DFT results

MoO2Cl2 on an otherwise clean Ag(111) surface, coverage 0.87 per nm², intact
functional: rev-vdW-DF2
shortest Mo(adsorbate)-Ag(surface) bond length: 2.98 Å